Simulation summary

| crystal | space group | case | method | remark | result |
|---|---|---|---|---|---|
| Cs4H4TeS3 | Cm | - | HSE | - | density 3.441 g/cm³; mean distance to the nearest neighbour 2.058 Å; lattice constant a 15.40 Å; lattice constant b 5.622 Å; lattice constant c 10.39 Å; β of the conventional cell 125.4 ° |
| ScHfC2 | P6_3/mmc | - | DFT-LDA | - | volume 12.1 Å³ per atom |
| Be3ZnSe4 | P-43m | +1% (110) biaxial strain | r2SCAN+D4 | - | volume 18.6 Å³ per atom |
| Sc2TiN | Immm | - | GGA-PBEsol | without LO-TO splitting | highest zone-center phonon frequency 563 cm⁻¹ |